DFT results

## tetragonal BaCd<sub>2</sub>La<sub>4</sub>O<sub>10</sub>Sr (space group I422)
r2SCAN+D3(BJ)-ATM results
ΔH<sub>f</sub>: -2.93 eV/atom

## monoclinic H<sub>2</sub>O<sub>2</sub>SSeY<sub>2</sub> (space group Pm)
r2SCAN+D3(BJ)-ATM results
remark: doubtful
hole conductivity effective mass (directional harmonic mean): 1.000 m0